compound, symmetry, system, functional, remark, result
Au5Ag, Amm2, "neutral B interstitial, 36-atom cell", r²SCAN+SOC, -, density of states N(E) averaged over approximately E_F ± 0.4 eV 0.283 states/eV per atom
Br6Li2U, P-31c, "freestanding sheet, 1-layer slab", HISS, not the ground state, VBM depth below vacuum 8.64 eV
famatinite Cu3S4Sb, -, "titanium substitutional on antimony (TiSb), substituted fraction x = 1/4", SevenNet-l3i5 (machine-learned potential), -, substitution energy -3.08 eV
IrSiTa(001) surface, Pnma, film thickness 14.5 Å, DFT (r2SCAN), -, theoretical bandgap energy 0.00 eV